With DFT-r2SCAN, we obtain for CoMo₂ (I4/mcm) (ε_[110] = -0.75%, uniaxial) a mean transverse strain of 0.256 %. Calculations on 4H-SnS2 (P63mc) (+1% uniaxial strain along [11-20]) with HSE06+D3 yield a mean transverse strain of -0.238 %. Calculations on Ag₂TaHf₅ (P4̄m2) (ε_[001] = +1.2%, uniaxial) with DFT-r2SCAN yield a mean transverse strain of -0.264 %. Calculations on 2H-copper gallium oxide (P6₃/mmc) (ε_[0001] = +2%, uniaxial) with DFT-PBEsol yield a mean transverse strain of -0.584 %.